First-principles data

HfIn2Ga (I-4m2) by r2SCAN -> mean atomic volume 20.4 Å^3/atom
K$_2$Na$_2$MgZn$_3$P$_4$ (Fmm2) by GAM -> mean atomic volume 22.4 Å^3/atom